{"compound": "gas-phase reaction ReF6 + N2H4 → Re(NH2NH)F5 + HF", "method": "ωB97X-D3(BJ)", "first reactant's reacting Re–F bond length [Å]": 1.82, "Re–F Mayer bond order in the first reactant (reacting bond)": 1.07, "Hirshfeld charge of Re in the first reactant [e]": 0.92, "internuclear distance of the reacting H–N bond in the second reactant [Å]": 1.02, "H–N Mayer bond order in the second reactant (reacting bond)": 0.99}